Calculated properties

- parallel bilayer of BN midway between Ab Bc and Ab Ca stacking, at 0.5 GPa vertical pressure, sites listed from the bottom up, capitals for anions: r²SCAN+rVV10 (remark: not checked against measurements) energy (enthalpy) relative to Ab Bc stacking 5.17 meV per unit cell, interlayer spacing between the facing atomic planes 3.285 Å